Calculations on the reaction Si-Si + HCl → Si-Cl + H-Si of one molecule with one Si-Si bond in hydrogenated amorphous silicon carbide (SiC:H) with 42% H (modelled as Si40C44H60) (lowest found in a search over such bonds) with r2SCAN on r2SCAN+rVV10 geometries (remark: barely checked against measurements; the glass is a bond-switching model; probably about 0.2 eV too low, to judge by coupled cluster on molecules) yield a transition-state energy relative to the gas-phase molecule and pristine glass of 0.56 eV.